Computed values

crystal  symmetry  case  functional  remark  γ_surf [J/m²]
MgAs2O6  P-31m  (10-12) surface plane  r²SCAN  -  0.9
WAl4  Cm  (041) surface  r²SCAN  -  1.6
TlAgTe  Pnma  (100) surface plane  r²SCAN  -  0.2
Cd3MnTe4  Pmm2  (001) surface  r²SCAN+rVV10  -  0.5
hexagonal Mn3Ge  -  (0001) surface plane  r²SCAN  -  1.3
Mg2CdTe3  Cc  (13-3) surface plane  r²SCAN+rVV10  -  0.4
Ca3Al3SbSi2O14  P321  (10-10) surface plane  r²SCAN  -  1.2
Ba2Nb5O9  P4/mmm  (100) surface plane  r²SCAN  -  1.3
Fe8Ir  I4/mmm  (210) surface  r²SCAN  -  2.6
Zr5Al3N  P6_3/mcm  (10-12) surface plane  DFT-LDA  -  2.1
CaBeSbH  P3m1  (11-20) surface  r²SCAN  -  0.8
Co2GaAl  P4/mmm  (102) surface  r²SCAN  -  2.0
Zr2ON2  C2/m  (401) surface plane  r²SCAN  -  1.4
Mn2CoB2  Cmmm  (041) surface plane  r²SCAN  -  2.6
Sr2Ti6O13  C2/m  (401) surface  r²SCAN  -  0.9
quaternary Heusler MnCoNiSn  F-43m  (311) surface plane  r²SCAN  -  1.7
Ba3SrO4  Pm-3m  (100) surface plane  r²SCAN  -  0.4
Cs3AsS4  I-43m  (110) surface  r²SCAN  -  0.2
Ni7Ge4  Imm2  (011) surface plane, no spin  r²SCAN  -  1.6
Sr2Cu2CoO2S2  I4/mmm  (105) surface plane  r²SCAN  -  0.7
Lu4CoGe8  Pmm2  (112) surface, no spin  r²SCAN  -  1.1
C4N4Te  P2_12_12_1  (110) surface plane  r²SCAN+rVV10  -  0.2
K2TeI6  P21/c  (10-1) surface  r²SCAN+rVV10  -  0.2
BaSrAuN  Cmcm  (010) surface plane  r²SCAN  -  0.4
pyrochlore lutetium stannate  -  (111) surface plane  r²SCAN  may be polar  1.6
Na4FeAl3O8  P1  (001) surface plane  r²SCAN  -  1.4
Cu2Ga2Te3Se  C2  (101) surface plane  r²SCAN+rVV10  -  0.5
silicon monotelluride  R3m  (0001) surface plane  r²SCAN+rVV10  -  0.4
KCdAs  P4/nmm  (001) surface plane  r²SCAN+rVV10  -  0.2
ReNi  P4/mmm  (101) surface, no spin  r²SCAN  -  2.5
WC-type zirconium monotelluride  -  (10-10) surface plane  r²SCAN  -  1.3
YFe2Al  Pmma  (001) surface plane  r²SCAN  -  1.1